DFT results

At the ωB97M-V/SMD//B3LYP-D4 level, the second transition state in the aqueous cleavage of the Si-N bond of Si(OH)3-NHSi(OH)3 (a cluster model of silicon nitride) by HO2⁻ (keeping its O-O bond) (3 further explicit waters, etchant at 1 mol/L, associative path; at this point: H transfer) shows a Si-N Wiberg bond order (bond to the leaving group) of 0.49, an intrinsic atomic orbital charge on the central Si of 1.83 e and an intrinsic atomic orbital charge on the leaving N of -1.09 e.
At the ωB97M-V/SMD//B3LYP-D4 level, the fourth transition state in the aqueous cleavage of the Si-N bond of Si(NH2)2(OH)-NHSiH3 (a cluster model of silicon nitride) by water (2 further explicit waters, in pure water, associative path; at this point: Si-N breaks) shows a Si-N Wiberg bond order (bond to the leaving group) of 0.20, an intrinsic atomic orbital charge on the central Si of 1.78 e and an intrinsic atomic orbital charge on the leaving N of -0.97 e.
At the ωB97M-V/SMD//B3LYP-D4 level, the first transition state in the aqueous cleavage of the Si-N bond of Si(NHSiH3)(NH2)2-NH2 (a cluster model of silicon nitride) by F⁻ with NH4⁺ (3 further explicit waters, etchant at 1 mol/L, its parts already together, associative path; at this point: Si-F forms) shows a Si-N Wiberg bond order (bond to the leaving group) of 0.51, an intrinsic atomic orbital charge on the central Si of 1.75 e, an intrinsic atomic orbital charge on the leaving N of -0.79 e and a Si-F Wiberg bond order (forming bond) of 0.15.
According to ωB97M-V/SMD//B3LYP-D4, the 2nd intermediate of F⁻ cleaving the Si–N bond of SiF3–NHSi(OH)3 (cluster model, silicon nitride) in aqueous solution (3 further explicit waters, etchant at 1 mol/L, associative path; at this point: adduct) has a Si-N Wiberg bond order (bond to the leaving group) of 0.64, an intrinsic atomic orbital charge on the central Si of 1.95 e, an intrinsic atomic orbital charge on the leaving N of -1.23 e and a Si-O Wiberg bond order (new bond) of 0.34.